DFT results

Within PBE0-D3(BJ), the gas-phase reaction Cr(CO)5(PH3) → Cr(CO)4(PH3) + CO is found to have a Cr-C distance to the leaving ligand in the reactant of 1.881 Å, a total Wiberg-Mayer bond order to the leaving ligand of 0.80, a relaxed force constant of the bond that breaks of 250 N/m, a Bader charge on the leaving ligand in the reactant of -0.24 e and an electronic dissociation energy to unrelaxed fragments of 203 kJ/mol.
the reaction Si3H8* → SiH3SiH2* + SiH3* on Si-terminated CoSi2(111) precovered with 16.1 Si per nm² (1.12 nm² cell) was studied in r2SCAN+rVV10//rev-vdW-DF2 (remark: not checked against measurements), where its reaction energy (each species adsorbed separately) equals -1.39 eV.
The reaction Zr(acac)4* → Zr vacancy + Zr(acac)4(g) at a top Zr atom (originally bonded to 6 F) on β-phase ZrF4(100) (1.54 nm² slab cell) was studied in HSE06-D3(BJ)//r2SCAN+rVV10 (remark: not checked against measurements; a state may be metastable; crowded by its periodic images), where its desorption energy of the etch product equals 3.55 eV.
an unsupported (010) thin film of β-phase (C2/m) Ga2O3 with a thickness of 10 cation layers (Miller indices referred to a 12.2 × 3.0 × 5.8 Å cell, 7 H2O adsorbed per 69 Å² surface cell on each side) was studied in r2SCAN+rVV10 (remark: not checked against measurements; some molecules are loosely bound and turn easily; sensitive to the arrangement of H), where its magnitude of the difference between its faces' vacuum levels equals 0.00 eV.
Within r2SCAN on HSE06 geometries, N substituting for O in cubic yttrium oxide [Ia-3, cubic] (charge +3, spin 1, about C1 symmetry, nucleus: N with 1 O at 1.26 Å and 3 Y at 2.45 to 2.72 Å, part of the defect and with the most spin) (remark: this charge is never the stable one; in a test radical the isotropic part was over 25% off the all-electron value) is found to have an isotropic ¹⁴N hyperfine coupling a of 37.3 MHz and an axial ¹⁴N hyperfine coupling b (A∥ = a + 2b) of -18.1 MHz.
a slab model of the antipolar orthorhombic Pbca HfO2 (211) surface (free-standing, 5 cation layers) (Miller indices referred to a 10.0 × 5.2 × 5.0 Å cell, 8 H2O adsorbed per 89 Å² surface cell on each side) was studied in r2SCAN+rVV10 (remark: not checked against measurements), where its mean bond length in cation layer 1 (counted from the surface, mean of both faces) equals 2.135 Å, its mean bond length in cation layer 2 (counted from the surface, mean of both faces) equals 2.133 Å and its mean bond length in cation layer 3 (counted from the surface, mean of both faces) equals 2.133 Å.
Within PBE0-D3(BJ), the gas-phase reaction SnMe3(OiPr) → SnMe3 + OiPr (remark: not checked against measurements) is found to have a bond dissociation enthalpy at 298 K of 330.6 kJ/mol and a reaction entropy at 298 K and 1 bar of 174 J/(mol K).
Within PBEsol, polar Pca2₁ HfO2 containing In on 6.25% of cation sites together with compensating O-site vacancies on 1.56% of O sites (0 GPa, Hf30In2O63 quasirandom supercell, single configuration) (remark: not checked against measurements) is found to have a lattice constant a of 5.231 Å, a lattice constant b of 5.028 Å and a lattice constant c of 5.061 Å.
Within r2SCAN+rVV10//rev-vdW-DF2, the reaction RuCp2* → Ru(Cp)* + (Cp)* on Al-terminated RuAl(100) (remark: this method puts whole depositions too far uphill) is found to have a reaction energy (each species adsorbed separately) of -1.60 eV.
Within HSE06 + Boltzmann transport with a constant mean free path, Pt5Ga3 [Cmmm, orthorhombic] (r2SCAN-relaxed structure, c < a < b) (remark: the same calculation in r2SCAN missed its lab check; the lattice has imaginary phonons at 295 K in one or more functionals; so anisotropic that a polycrystal's value can lie far from the mean) is found to have an ordinary weak-field Hall coefficient at 295 K (negative if electron-like) (field along a) of -3.42 ×10⁻¹⁰ m³/C, an ordinary weak-field Hall coefficient at 295 K (negative if electron-like) (field along b) of -2.91 ×10⁻¹⁰ m³/C, an ordinary weak-field Hall coefficient at 295 K (negative if electron-like) (field along c) of -2.02 ×10⁻¹⁰ m³/C and an ordinary weak-field Hall coefficient at 295 K (negative if electron-like) (averaged over directions) of -2.78 ×10⁻¹⁰ m³/C.
Within r2SCAN+rVV10, trimethylaluminium on clean TiC(100) (molecularly adsorbed at 0.82 per nm²) is found to have a deformation energy of the surface of 0.14 eV, a deformation energy of the adsorbate of 0.80 eV, an interaction energy of the deformed adsorbate and surface of -2.86 eV and a nonlocal dispersion term of the adsorption energy of -0.48 eV.
Within RPBE//r2SCAN+rVV10, the initially adsorbate-free (10-10) face of β-Si3N4 following replacement of nitrogen by oxygen (2 N out and 3 O in per event, 1.5 events/nm²) (1.32 nm² slab cell) (remark: a rebuilt layer, which a real surface needn't reach) is found to have a shift of the vacuum level from the unmodified surface (against the potential deep in the slab) of -0.34 eV.
Within optB88-vdW//rev-vdW-DF2, the reaction HCl* → Cl* + H* on Al-terminated θ-CuAl2(001) precovered with 9.6 Cl per nm² (slab cell with a surface area of 1.46 nm²) (remark: the same calculation in rev-vdW-DF2 missed its lab check on clean surfaces' barriers; the layer has a lower arrangement that the search missed; the surface itself rearranges; may include a further rebuilding of the surface; the clean surface's value is doubtful) is found to have an energy of the transition state less that on the clean surface, both relative to the gas of 0.31 eV.
Within r2SCAN, symmetric [1-100] tilt GB on the (22-41) plane in hcp Re (remark: a lower structure may exist) is found to have a radius of the largest interstitial hole, to the nearest nucleus of 2.03 Å.
Within r2SCAN-D4//ωB97X-D3(BJ), the gas-phase dissociative ionization e⁻ + V(NEtMe)4 → V(NEtMe)3⁺ (rearranged) + NEtMe + 2 e⁻ (remark: not checked against measurements) is found to have a thermochemical threshold energy at 0 K of 8.32 eV.
Within r2SCAN+SOC + Boltzmann transport with a constant relaxation time, CaPd3O4 [Pm-3n] (r2SCAN structure) (remark: the same calculation in r2SCAN missed its lab check on Hall coefficients for a constant mean free path; it has a gap, or nearly one, in some functional, so may be no metal) is found to have an ordinary weak-field Hall coefficient at 295 K (negative if electron-like) of -5.34 ×10⁻¹⁰ m³/C.